La2AlRhO6 in R-3 by DD-RSH-CAM with spin-orbit coupling → calculated DD-RSH-CAM Eg(min. direct) − Eg(fundamental) 0.00 eV